Calculated properties

r2SCAN+rVV10 run on bare TiN(100) slab, butylamine adsorbed, in-plane cell area 1.16 nm² (remark: not checked against measurements) finished: energy of molecular adsorption, with negative values meaning bound = -1.34 eV
hybrid DFT (HSE06) run on 4H-SiC, Co substituting for Si, 4H polytype, charge -1, spin 2, on the hexagonal site of Si, about Cs symmetry, nucleus: Si with 4 C at 1.85 to 1.90 Å, 3.07 Å from the atom with the most spin, mean of 3 alike (remark: the ground state is unsure; the isotropic part lacks core polarization) finished: isotropic ²⁹Si hyperfine parameter A_iso = -4.83 MHz, anisotropic ²⁹Si hyperfine constant b (A∥ = a + 2b) = -0.72 MHz
PBEsol ΔSCF on r2SCAN geometries run on amorphous SiO2 between Mo(110) electrodes with 1.8 more O per nm², Si atom (bonded to 2 O at 1.66 to 1.73 Å and 3 Mo at 2.38 to 2.97 Å; 2.0 Å into the amorphous SiO2 from the electrode's outer plane) in a stack (remark: atoms' shifts narrowly missed their lab check; one small model of the interface; the stack has a lower, rebuilt form; the shift's zero is unsure by a few tenths of an eV; the frozen core made Si's shifts 12% too large in test molecules) finished: silicon 2p binding energy minus its average over the amorphous SiO2 region 3 to 5.5 Å away from the metal = -2.48 eV, Si 2p core-level shift in the initial-state approximation with respect to the mean line in the amorphous SiO2 between 3 and 5.5 Å from the metal = -0.50 eV, ΔBE(Si 2p) from final-state screening (vs. a-SiO2 average at 3–5.5 Å from the metal) = -1.98 eV
PBEsol on HSE06 geometries run on a-Al2O3/a-InGaZn4O7 stack, C on O's site with added H (charge +4; spin moment 1 μB; 1.6 Å into the amorphous InGaZn4O7 from the interface; nearest its centre are C at 1.5 Å, H at 1.5 Å and Zn at 1.7 Å) in a stack (remark: atoms' shifts narrowly missed their lab check; one small model of the interface; includes a wider rearrangement of the stack; a lower structure may be missing) finished: defect-induced Zn 2p BE shift in the initial-state approximation (one atom, 1.7 Å from the defect center) = 1.27 eV, defect-induced O 1s BE shift in the initial-state approximation (one atom, 1.9 Å from the defect center) = 1.72 eV, defect-induced O 1s BE shift in the initial-state approximation (one atom, 2.3 Å from the defect center) = 0.85 eV, defect-induced O 1s BE shift in the initial-state approximation (one atom, 2.5 Å from the defect center) = 0.55 eV, defect-induced Zn 2p BE shift in the initial-state approximation (one atom, 2.6 Å from the defect center) = 1.27 eV, defect-induced O 1s BE shift in the initial-state approximation (one atom, 2.6 Å from the defect center) = 3.63 eV
RPBE run on B (interstitial) at the (110) NiAl // (0001) Ru coincidence interface, A = 0.93 nm² per solute, coincidence lattice of 8:15 surface meshes, azimuthal rotation 30°, Ru strained by -0.2% and -2.2% (remark: the same calculation in r2SCAN missed its lab check; an idealized interface, with no sites tried inside the Ru; the conductor would break within itself first) finished: free-surface minus interface segregation energy per solute atom (Rice-Wang, negative = embrittling), with the solute on the NiAl fracture surface = 0.90 eV
DFT-PBEsol run on hydroxylated (-111)-oriented monoclinic HfO2 surface with 2.3 × 10¹⁴ terminal and 2.3 × 10¹⁴ bridging OH per cm², band of the scissor of CH2 bonded to C and S (one mode per cell) at the reacting site after the step OH* + EtSH → SEt* + H2O, 1.3 nm² per periodic cell (remark: not checked against measurements; the product may have lower forms) finished: infrared intensity per cell for polarization perpendicular to the surface = 0.1 km/mol
r2SCAN-D4/SMD//B3LYP-D4 with no outer waters run on aqueous conversion of [NbO(C3H2O4)(OH)(H2O)2] (distorted octahedral, singlet, ligand bound by 2 carboxyl O) to [NbO(C3H3O4)(OH)2(H2O)] (octahedral, singlet, ligand bound by 2 carboxyl O, protonated at carboxyl O), balanced by liquid water; ligand, in any protonation state: malonate (remark: not checked against measurements) finished: ΔG°(25 °C) = 0.2 kJ/mol
HSE06-D3(BJ)//r2SCAN+rVV10 run on methylated amorphous SiO2 (a model of SiOCH), with 2.8 Si-CH3 and 1.4 OH per nm², carrying the product of O-H* + Ru(C6H6)(chd) → O-Ru(C6H6)(chd·H)*, reaction Ru(C6H6)(chd·H)* + H2 → Ru(chd·H)(H2)* + C6H6 (with further changes of bonds), 1.45 nm² cell (remark: not checked against measurements; a lower path may exist; one patch of a glass that a learned potential made; the slab may have a lower form) finished: reaction barrier from the adsorbed state = 1.13 eV, apparent barrier (transition state vs. separated reactants) = 1.04 eV
LAK + Boltzmann transport with a constant mean free path run on filled skutterudite Os4LaP12, relaxed using the r2SCAN functional (remark: the same calculation in r2SCAN missed its lab check) finished: apparent carrier concentration from the magnitude of the mean Hall coefficient at 295 K = 0.660 ×10²² cm⁻³, carrier Hall mobility normalised to a mean free path of 1 nm at 295 K = 2.20 cm²/(V s)
r2SCAN+rVV10 run on Ir adatom on Ir(111), 1.5% biaxial compression finished: nearest-neighbor Ir distance at the lowest-energy site = 2.47 Å, adatom height at the lowest-energy site, relative to the outermost atom of the clean surface = 1.98 Å, q_Bader at the most stable adsorption site = -0.05 e, adatom local spin magnetic moment, magnitude, by Hirshfeld analysis at the energetically most favourable site = 0.77 μB, hcp-site energy referenced to the fcc site = 0.017 eV
ωB97X-D3(BJ) run on gaseous W(CO)(PH3)⁺, sextet, cation of: carbonyl(phosphine)tungsten finished: zero point energy (ZPE) = 0.948 eV, min. harmonic vib. freq. = 44 cm⁻¹, maximum harmonic vibrational wavenumber = 2540 cm⁻¹
transition-state theory on ωB97M-V//r2SCAN+rVV10 with a CCSD(T) cluster correction run on β-Si3N4(10-10) with mixed NH2 (4.5 per nm²) and NH (4.5 per nm²) termination, reaction NH2* + H2S → SH* + NH3 (surface group's replacement), in-plane supercell area 1.32 nm² (remark: not checked against measurements) finished: common logarithm of the barrier-crossing frequency per free site, in s⁻¹, from the gas at 1 Torr and 100 °C = -9.0, common logarithm of the barrier-crossing frequency per free site, in s⁻¹, from the gas at 1 Torr and 200 °C = -6.8, common logarithm of the barrier-crossing frequency per free site, in s⁻¹, from the gas at 1 Torr and 300 °C = -5.3, common logarithm of the barrier-crossing frequency per free site, in s⁻¹, from the gas at 1 Torr and 400 °C = -4.3, common logarithm of the rate constant in s⁻¹ for going from an intermediate over the barrier at 100 °C = -1.4, common logarithm of the rate constant in s⁻¹ for going from an intermediate over the barrier at 200 °C = 1.5